First-principles data

Calculations on CaHfNi10 (Pmmm) with DFT (r2SCAN) yield a D(E_F) of 0.75 per eV per atom.
Calculations on PtAg4 (R-3m) with DFT (r2SCAN) yield a D(E_F) of 0.31 per eV per atom.
Calculations on Zr9Mo4Pd (P6_3/mmc) with DFT (r2SCAN) yield a D(E_F) of 1.01 per eV per atom.
With DFT (r2SCAN), we obtain for CaMg4 (Immm) a D(E_F) of 0.55 per eV per atom.
With DFT (r2SCAN), we obtain for Y2Ta4Ga3N3 (C2/c) a D(E_F) of 0.32 per eV per atom.
Calculations on Mg12In5Bi2 (C2/m) with DFT (r2SCAN) yield a D(E_F) of 0.39 per eV per atom.
With DFT (r2SCAN), we obtain for Ba2Ca3Si4 (C2/m) a D(E_F) of 0.31 per eV per atom.
With DFT (r2SCAN), we obtain for Cr2RhN (P-6m2) a D(E_F) of 0.66 per eV per atom.